{"formula": "scheelite-type BaWO4", "sg": "I41/a", "xc": "RPBE", "remark": "the highest of several in any direction", "zone-center LO phonon frequency [1/cm]": 856}